First-principles data

Zr3TiS8, 2D form | SevenNet-0 (machine-learned potential) | energy of formation: -1.43 eV/atom
In2Ga2AlSb5 [R3m] | PET-MAD-S 1.6 (machine-learned potential) | energy of formation: -0.22 eV/atom